Simulation summary

Compound, Symmetry, Case, Theory, Result
TmWIr6, Fm-3m, -, r2SCAN, theoretical density 20.77 g/cm³; density of states at the Fermi level 0.437 per eV per atom
rhombohedral PbBiTe2Br, "R3m, #160", -, r²SCAN+rVV10, net spin moment 0.0 μ_B/atom
trigonal KBaAu2Sb2, "P-3m1, #164", -, r²SCAN+rVV10, modulus of rigidity (G) 21 GPa; Young's modulus 54 GPa
rhombohedral Cs2Fe2O3Se, "R32, #155", -, r2SCAN, largest atom-resolved magnetic moment 3.38 μ_B; saturation magnetization 0.00 T; energy of the lowest non-ferromagnetic order relative to the ferromagnetic state -565 meV per magnetic atom
CuFe3S5, P21, transition: Néel, "r²SCAN disordered spins, mean field", molecular-field Néel point from a spin-disorder calculation 1403 K
cubic LaPd4Sb12, "Im-3, #204", -, r2SCAN, modulus of rigidity (G) 19 GPa; Young's modulus 53 GPa
rhombohedral Mg2GaB2, "R-3m, #166", -, r2SCAN, net spin moment 0.0 μ_B/atom
La2GeICl, R3m, -, HSE06, theoretical electronic band gap 0.8 eV
LiAgSe, P1, -, r2SCAN, net spin moment 0.0 μ_B/atom
monoclinic KAgPO4, "C2/c, #15", -, r2SCAN, enthalpy of formation -1.7 eV atom⁻¹
Na2RuOsO6, P21/c, -, r2SCAN, largest atom-resolved magnetic moment 1.16 μ_B; saturation magnetization 0.00 T
orthorhombic Co2BeGe2, "Pnma, #62", -, r2SCAN, net spin moment 0.0 μ_B/atom